{"formula": "Hf3V4N7", "sg": "C2/m, #12", "case": "fixed Hf3Nb4N7 cell", "xc": "r2SCAN", "mean NN distance [Å]": 2.089, "mean distance between the vanadium site and the 6 closest atoms [Å]": 2.263}
{"formula": "Pt4CoNi", "sg": "P4/nmm, #129", "case": "shear strain of +1.5% between the [110] and [001] directions", "xc": "PBEsol", "mean NN distance [Å]": 2.580, "minimum distance from Pt to its nearest neighbors [Å]": 2.573, "longest Pt bond length in the first coordination shell [Å]": 2.864}
{"formula": "γ′-TiCo3", "case": "-0.75% uniaxial strain parallel to [111]", "xc": "PBEsol", "mean NN distance [Å]": 2.491, "minimum distance from Ti to its nearest neighbors [Å]": 2.491}
{"formula": "SrHfSe3", "sg": "Amm2, #38", "case": "fixed BaHfSe3 cell", "xc": "r2SCAN", "mean NN distance [Å]": 2.694, "mean distance between the strontium site and the 12 closest atoms [Å]": 3.716}
{"formula": "KLaSn2O6", "sg": "P4/mmm, #123", "case": "+2.4% strain along [100], no Poisson relaxation", "xc": "r2SCAN", "mean NN distance [Å]": 2.200, "minimum distance from O to its nearest neighbors [Å]": 2.013, "longest O bond length in the first coordination shell [Å]": 2.096}
{"formula": "Mg3Hg2ZnTe6", "sg": "Cm, #8", "case": "fixed Cd3Hg2ZnTe6 cell", "xc": "r2SCAN", "mean NN distance [Å]": 2.773, "mean distance between the magnesium site and the 4 closest atoms [Å]": 2.813}
{"formula": "Nb4CoPt3Al4", "sg": "Pm, #6", "case": "-2.4% strain along [010], no Poisson relaxation", "xc": "r2SCAN", "mean NN distance [Å]": 2.490, "minimum distance from Pt to its nearest neighbors [Å]": 2.389, "longest Pt bond length in the first coordination shell [Å]": 2.532}
{"formula": "CaIn2O4", "sg": "R-3m, #166", "case": "fixed SrIn2O4 cell", "xc": "r²SCAN+rVV10", "mean NN distance [Å]": 2.132, "mean distance between the calcium site and the 6 closest atoms [Å]": 2.464}
{"formula": "Ag15P4S16Cl3", "sg": "I-43d", "case": "+3% biaxial strain in the (110) plane, other dimensions held", "xc": "HSE06", "mean NN distance [Å]": 2.332, "minimum distance from Cl to its nearest neighbors [Å]": 2.687, "longest Cl bond length in the first coordination shell [Å]": 2.698}
{"formula": "inverse trirutile WV2O6", "case": "+1.5% strain along [100], no Poisson relaxation", "xc": "r2SCAN", "mean NN distance [Å]": 1.944, "minimum distance from O to its nearest neighbors [Å]": 1.930, "longest O bond length in the first coordination shell [Å]": 2.023}
{"formula": "Sn7Se5Te2", "sg": "R-3m, #166", "case": "shear strain of +2.25% between the [0001] and [1-100] directions", "xc": "r2SCAN", "mean NN distance [Å]": 3.031, "minimum distance from Te to its nearest neighbors [Å]": 3.138, "longest Te bond length in the first coordination shell [Å]": 3.183}
{"formula": "NbVO5", "sg": "Cc", "case": "+3% uniaxial strain along [010], other dimensions held", "xc": "r2SCAN", "mean NN distance [Å]": 1.777, "minimum distance from O to its nearest neighbors [Å]": 1.628, "longest O bond length in the first coordination shell [Å]": 2.174}
{"formula": "Pb5Ge4Si7", "sg": "Pm, #6", "case": "fixed Sn5Ge4Si7 cell", "xc": "r2SCAN", "mean NN distance [Å]": 2.535, "mean distance between the lead site and the 4 closest atoms [Å]": 2.876}
{"formula": "TaRhCo2", "sg": "P4/mmm", "case": "-3% biaxial strain in the (100) plane, other dimensions held", "xc": "r2SCAN", "mean NN distance [Å]": 2.534, "minimum distance from Co to its nearest neighbors [Å]": 2.534, "longest Co bond length in the first coordination shell [Å]": 2.590}
{"formula": "AuSnSb", "sg": "P213, #198", "case": "(001) in-plane biaxial strain of +3%, no out-of-plane cell relaxation", "xc": "r2SCAN", "mean NN distance [Å]": 2.822, "minimum distance from Sb to its nearest neighbors [Å]": 2.818, "longest Sb bond length in the first coordination shell [Å]": 2.923}
{"formula": "Li2CaPbCl6", "sg": "R3", "case": "+3% uniaxial strain along [0001], other dimensions held", "xc": "HSE06", "mean NN distance [Å]": 2.529, "minimum distance from Cl to its nearest neighbors [Å]": 2.410, "longest Cl bond length in the first coordination shell [Å]": 3.019}
{"formula": "ordered In0.6Ga0.4Sb", "sg": "I-4m2, #119", "case": "shear strain of +4.5% between the [110] and [001] directions", "xc": "r2SCAN", "mean NN distance [Å]": 2.728, "minimum distance from In to its nearest neighbors [Å]": 2.800, "longest In bond length in the first coordination shell [Å]": 2.835}
{"formula": "Pb2Zn3SeTe4", "sg": "Immm, #71", "case": "fixed Pb2Cd3SeTe4 cell", "xc": "r2SCAN", "mean NN distance [Å]": 2.873, "mean distance between the zinc site and the 6 closest atoms [Å]": 3.068}
{"formula": "SrBiCuS2Se", "sg": "Cmcm", "case": "on the lattice of SrYCuS2Se", "xc": "r2SCAN", "mean NN distance [Å]": 2.567, "mean distance between the bismuth site and the 6 closest atoms [Å]": 2.829}
{"formula": "LiScTaCoCu2Al3", "sg": "Pm, #6", "case": "(001) in-plane biaxial strain of +1.6%, no out-of-plane cell relaxation", "xc": "r2SCAN", "mean NN distance [Å]": 2.495, "minimum distance from Li to its nearest neighbors [Å]": 2.680, "longest Li bond length in the first coordination shell [Å]": 3.034}
{"formula": "Ga4Se4TeS", "sg": "C2/m, #12", "case": "fixed Sb4Se4TeS cell", "xc": "r²SCAN+rVV10", "mean NN distance [Å]": 2.500, "mean distance between the gallium site and the 6 closest atoms [Å]": 2.812}
{"formula": "YTiF6", "sg": "Fm-3m", "case": "-0.5% biaxial strain in the (110) plane", "xc": "r2SCAN", "remark": "doubtful: the run may have ended in a false, metastable or unconverged electronic or spin state", "mean NN distance [Å]": 1.990, "minimum distance from F to its nearest neighbors [Å]": 1.961, "longest F bond length in the first coordination shell [Å]": 2.172, "lattice strain perpendicular to the (110) planes [%]": 0.453}
{"formula": "4Hc-TaSe2", "case": "shear strain of +6.75% between the [11-20] and [0001] directions", "xc": "r²SCAN+D3(BJ)", "mean NN distance [Å]": 2.592, "minimum distance from Se to its nearest neighbors [Å]": 2.591, "longest Se bond length in the first coordination shell [Å]": 2.595}
{"formula": "Pb2Sn2CdS5", "sg": "R3m, #160", "case": "fixed Pb2Sn2ZnS5 cell", "xc": "PBEsol", "mean NN distance [Å]": 2.807, "mean distance between the cadmium site and the 6 closest atoms [Å]": 2.715}
{"formula": "ZnAsP", "sg": "I212121, #24", "case": "fixed CdAsP cell", "xc": "r2SCAN", "mean NN distance [Å]": 2.420, "mean distance between the zinc site and the 4 closest atoms [Å]": 2.677}
{"formula": "PtCo2", "sg": "Fd-3m", "case": "spins tetrahedral", "xc": "PBEsol", "mean NN distance [Å]": 2.471}
{"formula": "Mg4RhPd2Ag", "sg": "R-3m, #166", "case": "fixed Mg4RhNi2Ag cell", "xc": "r2SCAN", "mean NN distance [Å]": 2.644, "mean distance between the palladium site and the 14 closest atoms [Å]": 2.867}
{"formula": "ZrMo2", "sg": "Fd-3m, #227", "case": "fixed ZrCo2 cell", "xc": "r2SCAN", "mean NN distance [Å]": 2.557, "mean distance between the molybdenum site and the 6 closest atoms [Å]": 2.418}
{"formula": "SbSO", "sg": "I4/mmm, #139", "case": "fixed SbSeO cell", "xc": "r2SCAN", "mean NN distance [Å]": 2.232, "average distance from the S site to the atoms in its nearest-neighbour shell [Å]": 2.089}
{"formula": "Zr4NiGaN2", "sg": "P-6m2", "case": "+1.5% biaxial strain in the (0001) plane, other dimensions held", "xc": "r2SCAN", "mean NN distance [Å]": 2.429, "minimum distance from Ni to its nearest neighbors [Å]": 2.692, "longest Ni bond length in the first coordination shell [Å]": 2.692}
{"formula": "M-type LuTaO4", "sg": "C2/c, #15", "case": "(001) in-plane biaxial strain of +1%, no out-of-plane cell relaxation", "xc": "HSE06", "mean NN distance [Å]": 1.959, "minimum distance from O to its nearest neighbors [Å]": 1.865, "longest O bond length in the first coordination shell [Å]": 1.942}
{"formula": "WIr2Co", "sg": "I4/mmm, #139", "case": "↑↑↓↓ spin order", "xc": "PBEsol", "mean NN distance [Å]": 2.667}